Computed values

crystal & system & theory & result \\
\hline
fourth transition state in the aqueous oxidation of the Ge-Ge bond of GeF3-GeH3 (a cluster model of germanium) by H2O2 & 3 further explicit waters, etchant at 1 mol/L, multistep oxidation; at this point: Ge-O forms, O-O breaks and H transfer & B3LYP-D4/C-PCM & length of the Ge–Ge bond to the leaving group 4.856 Å; imaginary frequency magnitude 497 cm⁻¹; forming Ge–O bond distance 2.318 Å; ∠(forming bond, bond to LG) 21 ° \\
the second transition state in the aqueous cleavage of the Ge-Ge bond of GeH2F-GeH3 (a cluster model of germanium) by F⁻ & 3 further explicit waters, etchant at 1 mol/L, direct path with no adduct; at this point: H transfer & B3LYP-D4/C-PCM & length of the Ge–Ge bond to the leaving group 4.234 Å; imaginary frequency magnitude 288 cm⁻¹ \\
first transition state in the aqueous cleavage of the Ge-Ge bond of Ge(GeH3)(OH)2-GeH3 (a cluster model of germanium) by water (helped by NH3) & 3 further explicit waters, etchant at 1 mol/L, associative path; at this point: Ge-O forms and H transfer & B3LYP-D4/C-PCM & length of the Ge–Ge bond to the leaving group 2.443 Å; imaginary frequency magnitude 911 cm⁻¹; forming Ge–O bond distance 2.184 Å; ∠(forming bond, bond to LG) 86 ° \\
the third transition state in the aqueous cleavage of the Ge-Ge bond of GeH(GeH3)2-GeH3 (a cluster model of germanium) by water & 3 further explicit waters, in pure water, direct path with no adduct; at this point: H transfer & B3LYP-D4/C-PCM & length of the Ge–Ge bond to the leaving group 4.310 Å; imaginary frequency magnitude 726 cm⁻¹ \\